Calculated properties

Q: What does HSE06 on r²SCAN geometries give for an O atom (bonded to 3 In and 1 Zn; 2.97 Å from the defect) at an O vacancy with one H 4.3 Å away (charge -1; as H on metal; the missing O was bonded to 2 In and 2 Zn; the metals nearest to the vacant site are In at 1.7 Å, Zn at 1.9 Å, Zn at 2.0 Å, Zn at 2.6 Å and Zn at 3.3 Å) in amorphous In-Ga-Zn oxide (In:Ga:Zn = 1:1:2) (remark: such values missed their lab check; a learned potential made the glass; it may ionize in a larger cell; metals trap two of the electrons, and in HSE06 such forms are almost never as stable as charge +1; includes a lasting rearrangement of the glass)?
A: The C_Q(¹⁷O) is -2.20 MHz.

Task: estimate the HSE06 on r²SCAN geometries result for an O atom (bonded to 1 Ga and 2 Zn at 1.79 to 1.92 Å) in amorphous Ga-Zn oxide (Ga:Zn = 1:1) (defect-free, quenched sample 6) (remark: such values missed their lab check; a learned potential made the glass).
Answer: C_Q(¹⁷O) 5.41 MHz

Q: What does r²SCAN give for an O atom (bonded to 1 In and 3 Zn; 3.42 Å from the defect) at an O vacancy holding one H (charge +1; as H on metal; the missing O was bonded to 2 In and 2 Zn; nearest metals Zn at 1.9 Å, In at 2.3 Å, Zn at 2.6 Å, In at 2.7 Å and Zn at 3.1 Å) in amorphous In-Zn-O with In:Zn = 1:2 (remark: such values missed their lab check; a learned potential made the glass)?
A: The C_Q(¹⁷O) is -1.09 MHz and the η<sub>Q</sub> is 0.67.

Q: What does r²SCAN give for an O atom (bonded to 2 In and 1 Ga at 1.77 to 2.11 Å) in amorphous In-Ga-O with In:Ga = 2:1 (defect-free, melt-quenched sample 4) (remark: such values missed their lab check; a learned potential made the glass; the sign means little, as η is near 1)?
A: The C_Q(¹⁷O) is 5.03 MHz and the η<sub>Q</sub> is 0.90.

Task: estimate the HSE06 on r²SCAN geometries result for an O atom (bonded to 1 In and 2 Ga; 2.92 Å from the defect) at an O vacancy (charge +2; the missing O was bonded to 2 In and 1 Ga; nearest metals Ga at 2.2 Å, In at 2.5 Å, Ga at 2.5 Å, In at 2.9 Å and In at 3.5 Å) in amorphous In-Ga-O with In:Ga = 1:2 (remark: such values missed their lab check; a learned potential made the glass).
Answer: C_Q(¹⁷O) 6.20 MHz

Q: What does HSE06 on r²SCAN geometries give for an O atom (bonded to 4 In; to 3 In without the defect; 3.74 Å from the defect) at an O vacancy with one H 3.4 Å away (charge -1; as H on metal; the missing O was bonded to 2 In, 1 Ga and 1 Zn; the metals nearest to the vacant site are In at 1.9 Å, In at 1.9 Å, In at 2.5 Å, Zn at 2.5 Å and Ga at 3.3 Å) in amorphous 3:1:1 indium-gallium-zinc oxide (remark: such values missed their lab check; a learned potential made the glass; metals trap two of the electrons, and in HSE06 such forms are almost never as stable as charge +1)?
A: The C_Q(¹⁷O) is -3.14 MHz.

Q: What does HSE06 on r²SCAN geometries give for an O atom (bonded to 1 In and 2 Ga at 1.81 to 2.10 Å) in amorphous In-Ga-O with In:Ga = 1:5 (defect-free, melt-quenched sample 7) (remark: such values missed their lab check; a learned potential made the glass)?
A: The C_Q(¹⁷O) is 5.20 MHz.

Task: estimate the LAK on r²SCAN geometries result for an O atom (bonded to 2 Ga and 1 Zn; to 3 Ga without the defect; 3.20 Å from the defect) at an O vacancy with one H 3.9 Å away (charge -1; as H on metal; the missing O was bonded to 1 In, 2 Ga and 1 Zn; the metals nearest to the vacant site are Zn at 1.5 Å, Ga at 1.8 Å, Ga at 2.1 Å, Zn at 2.6 Å and In at 3.6 Å) in amorphous 2:3:1 indium-gallium-zinc oxide (remark: such values missed their lab check; a learned potential made the glass; metals trap two of the electrons, and in HSE06 such forms are almost never as stable as charge +1; the sign means little, as η is near 1).
Answer: C_Q(¹⁷O) 4.34 MHz

Task: estimate the r²SCAN result for an O atom (bonded to 2 Ga; 2.53 Å from the defect) at an O vacancy (charge 0; the missing O was bonded to 3 Ga; nearest metals Ga at 1.6 Å, Ga at 1.6 Å, Ga at 2.9 Å, Zn at 3.7 Å and Ga at 3.7 Å) in amorphous Ga-Zn-O with Ga:Zn = 5:1 (remark: such values missed their lab check; a learned potential made the glass).
Answer: C_Q(¹⁷O) -5.02 MHz and η<sub>Q</sub> 0.69

Q: What does r²SCAN give for an O atom (bonded to 2 In and 2 Zn at 2.05 to 2.16 Å) in amorphous 1:1:4 indium-gallium-zinc oxide (defect-free, melt-quenched sample 5) (remark: such values missed their lab check; a learned potential made the glass)?
A: The C_Q(¹⁷O) is 2.71 MHz and the η<sub>Q</sub> is 0.28.

Task: estimate the HSE06 on r²SCAN geometries result for an O atom (bonded to 2 In and 1 Ga at 1.86 to 2.18 Å) in amorphous In-Ga-O with In:Ga = 1:1 (defect-free, melt-quenched sample 7) (remark: such values missed their lab check; a learned potential made the glass).
Answer: C_Q(¹⁷O) 5.33 MHz

Q: What does LAK on r²SCAN geometries give for an O atom (bonded to 4 Zn; 3.73 Å from the defect) at interstitial H (charge -1; as a hydroxyl; nearest metals Zn at 2.5 Å, Zn at 2.5 Å, Zn at 2.5 Å, Zn at 2.6 Å and Zn at 3.1 Å) in amorphous In-Zn-O with In:Zn = 1:5 (remark: such values missed their lab check; a learned potential made the glass; it may ionize in a larger cell; metals trap two of the electrons, and in HSE06 such forms are almost never as stable as charge +1)?
A: The C_Q(¹⁷O) is 2.96 MHz.

Task: estimate the HSE06 on r²SCAN geometries result for an O atom (bonded to 3 Zn; 2.80 Å from the defect) at interstitial H (charge -1; as a hydroxyl; nearest metals Zn at 2.4 Å, Zn at 2.5 Å, Ga at 2.6 Å, Zn at 2.7 Å and Ga at 3.2 Å) in amorphous Ga-Zn oxide (Ga:Zn = 1:2) (remark: such values missed their lab check; a learned potential made the glass; the structure isn't a minimum in HSE06; metals trap two of the electrons, and in HSE06 such forms are almost never as stable as charge +1; includes a lasting rearrangement of the glass).
Answer: C_Q(¹⁷O) 4.64 MHz

Q: What does LAK on r²SCAN geometries give for an O atom (bonded to 2 In and 1 Zn; 3.74 Å from the defect) at an O vacancy (charge +2; the missing O was bonded to 3 In and 1 Zn; nearest metals In at 2.2 Å, In at 2.3 Å, Zn at 2.7 Å, In at 2.7 Å and In at 3.4 Å) in amorphous In-Zn oxide (In:Zn = 5:1) (remark: such values missed their lab check; a learned potential made the glass)?
A: The C_Q(¹⁷O) is 4.26 MHz.

Q: What does HSE06 on r²SCAN geometries give for an O atom (bonded to 2 Ga and 1 Zn; 3.07 Å from the defect) at interstitial H (charge -1; as a hydroxyl; nearest metals Zn at 2.3 Å, Ga at 2.3 Å, In at 2.5 Å, Ga at 2.8 Å and Ga at 3.0 Å) in amorphous 1:4:1 indium-gallium-zinc oxide (remark: such values missed their lab check; a learned potential made the glass; metals trap two of the electrons, and in HSE06 such forms are almost never as stable as charge +1)?
A: The C_Q(¹⁷O) is 6.45 MHz.

Q: What does r²SCAN give for an O atom (bonded to 2 Ga and 1 Zn; 3.29 Å from the defect) at an O vacancy holding one H (charge +1; as H on metal; the missing O was bonded to 2 In, 1 Ga and 1 Zn; nearest metals Ga at 1.8 Å, Zn at 2.1 Å, In at 2.2 Å, In at 2.5 Å and In at 3.4 Å) in amorphous In-Ga-Zn oxide (In:Ga:Zn = 3:2:1) (remark: such values missed their lab check; a learned potential made the glass)?
A: The C_Q(¹⁷O) is 5.56 MHz and the η<sub>Q</sub> is 0.20.

Q: What does r²SCAN give for an O atom (bonded to 1 In and 3 Zn; 3.33 Å from the defect) at interstitial H (charge +1; as a hydroxyl; nearest metals Ga at 2.4 Å, Zn at 2.6 Å, In at 3.0 Å, Ga at 3.1 Å and Zn at 3.3 Å) in amorphous 1:3:2 indium-gallium-zinc oxide (remark: such values missed their lab check; a learned potential made the glass)?
A: The C_Q(¹⁷O) is -2.35 MHz and the η<sub>Q</sub> is 0.62.

Task: estimate the r²SCAN result for an O atom (bonded to 2 In and 2 Zn at 2.00 to 2.29 Å) in amorphous In-Zn-O with In:Zn = 1:1 (defect-free, melt-quenched sample 6) (remark: such values missed their lab check; a learned potential made the glass).
Answer: C_Q(¹⁷O) -2.88 MHz and η<sub>Q</sub> 0.62

Task: estimate the r²SCAN result for an O atom (bonded to 1 Ga and 3 Zn; 3.02 Å from the defect) at interstitial H (charge +1; as a hydroxyl; nearest metals Ga at 2.4 Å, Ga at 2.5 Å, Zn at 2.6 Å, Zn at 2.7 Å and Ga at 2.9 Å) in amorphous 1:3:6 indium-gallium-zinc oxide (remark: such values missed their lab check; a learned potential made the glass).
Answer: C_Q(¹⁷O) -3.43 MHz and η<sub>Q</sub> 0.18

Q: What does HSE06 on r²SCAN geometries give for an O atom (bonded to 4 In at 2.13 to 2.30 Å) in amorphous 10:1:1 indium-gallium-zinc oxide (defect-free, melt-quenched sample 6) (remark: such values missed their lab check; a learned potential made the glass)?
A: The C_Q(¹⁷O) is -1.27 MHz.

Task: estimate the HSE06 on r²SCAN geometries result for an O atom (bonded to 3 In; 3.13 Å from the defect) at interstitial H (charge +1; as a hydroxyl; nearest metals In at 2.4 Å, In at 2.6 Å, In at 2.7 Å, In at 2.9 Å and In at 3.0 Å) in amorphous In2O3 (remark: such values missed their lab check; a learned potential made the glass).
Answer: C_Q(¹⁷O) 4.85 MHz

Q: What does r²SCAN give for an O atom (bonded to 4 In; 3.31 Å from the defect) at an O vacancy with one H 3.8 Å away (charge -1; as H on metal; the missing O was bonded to 1 Ga and 2 Zn; the metals nearest to the vacant site are In at 1.6 Å, In at 1.8 Å, Zn at 1.9 Å, Zn at 3.5 Å and In at 3.6 Å) in amorphous 5:1:3 indium-gallium-zinc oxide (remark: such values missed their lab check; a learned potential made the glass; it may ionize in a larger cell; metals trap two of the electrons, and in HSE06 such forms are almost never as stable as charge +1)?
A: The C_Q(¹⁷O) is 2.76 MHz and the η<sub>Q</sub> is 0.47.

Q: What does HSE06 on r²SCAN geometries give for an O atom (bonded to 3 Ga; 3.81 Å from the defect) at interstitial H (charge -1; as a hydroxyl; nearest metals Ga at 2.4 Å, Ga at 2.5 Å, Ga at 2.7 Å, Ga at 2.7 Å and Ga at 2.8 Å) in amorphous Ga2O3 (remark: such values missed their lab check; a learned potential made the glass; metals trap two of the electrons)?
A: The C_Q(¹⁷O) is 5.09 MHz.

Q: What does HSE06 on r²SCAN geometries give for an O atom (bonded to 4 In; 3.41 Å from the defect) at an O vacancy holding two H (charge 0; as two H on metals; the missing O was bonded to 4 In; nearest metals In at 1.9 Å, In at 2.1 Å, In at 2.4 Å, In at 2.6 Å and In at 3.4 Å) in amorphous In-Zn-O with In:Zn = 2:1 (remark: such values missed their lab check; a learned potential made the glass)?
A: The C_Q(¹⁷O) is -2.19 MHz.